rhombohedral SrPdAu₂ (R-3m, #166) by r2SCAN → hyperbolic spectral bandwidth Δ(ħω) 0.00 eV, mean imaginary part of the interband dielectric function from 800 to 2500 nm 37
tetragonal Y₂Al₂Sn (P4/mbm, #127) by r2SCAN → hyperbolic spectral bandwidth Δ(ħω) 0.00 eV, mean imaginary part of the interband dielectric function from 800 to 2500 nm 45
rhombohedral Y₂MgCu₉ (R-3m, #166) by r2SCAN → hyperbolic spectral bandwidth Δ(ħω) 0.00 eV, mean imaginary part of the interband dielectric function from 800 to 2500 nm 58
tetragonal HfTi₄Zn (P4/mmm, #123) by r2SCAN → hyperbolic spectral bandwidth Δ(ħω) 0.00 eV, mean imaginary part of the interband dielectric function from 800 to 2500 nm 38
orthorhombic CaZn₁₀In (Pmmm, #47) by r2SCAN → hyperbolic spectral bandwidth Δ(ħω) 0.00 eV, mean imaginary part of the interband dielectric function from 800 to 2500 nm 64
monoclinic Ca₅Zn₄ (C2/m, #12) by r2SCAN → hyperbolic spectral bandwidth Δ(ħω) 0.00 eV, mean imaginary part of the interband dielectric function from 800 to 2500 nm 36
Y2Ni2Ga (Cmmm) by r2SCAN → hyperbolic spectral bandwidth Δ(ħω) 0.00 eV, mean imaginary part of the interband dielectric function from 800 to 2500 nm 33
Y5NiS4 (C2/m) by r2SCAN → hyperbolic spectral bandwidth Δ(ħω) 0.00 eV, mean imaginary part of the interband dielectric function from 800 to 2500 nm 28